Within PBEsol, monoclinic NiPt₂CoSi₄ (Pm, No. 6) ([001] axis strained uniaxially by -1%) is found to have a longest distance from Pt to its first shell of neighbours of 2.790 Å and a mean transverse strain of 0.329 %.
Within PBEsol, monoclinic SnPb₇Pt₂ (Cm, No. 8) (ε_biax = -0.5% in the (001) plane) is found to have a longest distance from Pt to its first shell of neighbours of 2.940 Å and a strain normal to the (001) plane of 0.466 %.
Within PBE, CoPtGeSi (P21) (+1.2% uniaxial strain along [100]) is found to have a longest distance from Pt to its first shell of neighbours of 2.953 Å and a mean transverse strain of -0.552 %.
Within PBE, PtNiSi2 (Pmn21) (-2% biaxial strain in the (001) plane) is found to have a longest distance from Pt to its first shell of neighbours of 2.857 Å and a strain normal to the (001) plane of 2.057 %.
monoclinic Ni₆PtIrSi₈ (Pm, No. 6) (ε_biax = -2.4% in the (001) plane) was studied in PBEsol, where its longest distance from Pt to its first shell of neighbours equals 2.797 Å and its strain normal to the (001) plane equals 2.587 %.
Within r2SCAN, orthorhombic PdPt₅Ge₂Si (Amm2, No. 38) is found to have a longest distance from Pt to its first shell of neighbours of 2.958 Å.
Within PBEsol, orthorhombic NiPtFe₂ (Pmmm, No. 47) (ε_biax = +1% in the (001) plane) is found to have a longest distance from Pt to its first shell of neighbours of 2.641 Å and a strain normal to the (001) plane of -0.598 %.
Within PBEsol, Fe3Pt2Ni3 (Pmmm) (+0.5% biaxial strain in the (010) plane) is found to have a longest distance from Pt to its first shell of neighbours of 2.582 Å and a strain normal to the (010) plane of -0.528 %.
Within PBEsol, monoclinic Ni₂PdPtGe₄ (Pm, No. 6) (ε_biax = +2.25% in the (001) plane) is found to have a longest distance from Pt to its first shell of neighbours of 2.955 Å and a strain normal to the (001) plane of -2.700 %.
Within PBEsol, monoclinic NiPtIr₂Si₄ (Pm, No. 6) (ε_biax = -1.2% in the (100) plane) is found to have a longest distance from Pt to its first shell of neighbours of 2.890 Å and a strain normal to the (100) plane of 0.892 %.
Within PBEsol, monoclinic Ni₂Pt₂GeSi₃ (Pm, No. 6) (ε_biax = -1.6% in the (001) plane) is found to have a longest distance from Pt to its first shell of neighbours of 2.957 Å and a strain normal to the (001) plane of 1.817 %.
Within PBE, monoclinic Ni₂PdPtSi₄ (Pm, No. 6) (ε_biax = -2% in the (100) plane) is found to have a longest distance from Pt to its first shell of neighbours of 2.874 Å and a strain normal to the (100) plane of 2.052 %.
Within PBEsol, VPtTe4 (P2/m) (at 4 GPa) is found to have a longest distance from Pt to its first shell of neighbours of 2.709 Å and a change in volume of -6.239 %.
ZrPt2NiGe4 (Pm) (+2% uniaxial strain along [010]) was studied in PBEsol, where its longest distance from Pt to its first shell of neighbours equals 3.085 Å and its mean transverse strain equals -0.723 %.
Within PBEsol, Pt7Si4 (Imm2) (+1% biaxial strain in the (100) plane) is found to have a longest distance from Pt to its first shell of neighbours of 2.957 Å and a strain normal to the (100) plane of -1.499 %.
monoclinic Pt₃TaS₆Se₂ (P2/m, No. 10) (ε_biax = -2% in the (100) plane) was studied in PBE+D3(BJ), where its longest distance from Pt to its first shell of neighbours equals 2.547 Å and its strain normal to the (100) plane equals 2.738 %.
monoclinic Pt₇TiSi₅Ge₃ (Pm, No. 6) ([100] axis strained uniaxially by +0.75%) was studied in PBEsol, where its longest distance from Pt to its first shell of neighbours equals 3.082 Å and its mean transverse strain equals -0.273 %.
Within PBE, monoclinic Ga₃Zn₃Pt₄ (P2/m, No. 10) (ε_biax = +2.4% in the (001) plane) is found to have a longest distance from Pt to its first shell of neighbours of 3.092 Å and a strain normal to the (001) plane of -2.758 %.
Within PBE, orthorhombic Sn₂Cd₃Pt₃ (Pmm2, No. 25) is found to have a longest distance from Pt to its first shell of neighbours of 3.147 Å.